{"formula": "hydroxylated monoclinic HfO2(001), with 7.6 bridging OH per nm²", "case": "Hf atom (in C6H17HfN2O; bonded to 2 N and O, and to 3 O of the surface) of the adsorbed product of the step O-Hf(NEtMe)3* + H2O → O-Hf(NEtMe)2(OH)* + HNEtMe (earlier: Hf(NEtMe)4 binds at O-H and loses NEtMe as HNEtMe), coverage 0.95 per nm²", "xc": "HSE06 ΔSCF on r2SCAN+rVV10 geometries", "remark": "its lab check passed, but had no case like this; the product may have lower forms; less sure for a transition metal in a compound", "XPS chemical shift of Hf 4f7/2 from the substrate component [eV]": -0.56}